At the r2SCAN level, MgIn2TiO6 (space group R3, #146) shows a minimum titanium–oxygen bond distance d_min of 1.90 Å, a minimum magnesium–oxygen bond distance d_min of 2.02 Å and a minimum indium–oxygen bond distance d_min of 2.09 Å.
According to HSE06, Ta2Te3S (space group P-1, #2) has a computed electronic band gap of 0.0 eV.
At the r2SCAN level, YAg5Al7 (space group Imm2) shows an unscreened plasma frequency of 4.60 eV, an rms Fermi velocity ⟨v_F²⟩^(1/2) of 7.56 ×10⁵ m/s, a ρλ of 18.5 ×10⁻¹⁶ Ω m², a smallest intraband plasma frequency of 4.08 eV, a ħω_p (max) of 5.12 eV and a ρλ product along the best axis of 15.5 ×10⁻¹⁶ Ω m².
At the r2SCAN+rVV10 level, In2Sn3Bi2 (space group Pnnm) shows an electronic DOS at the Fermi energy of 0.44 per eV per atom.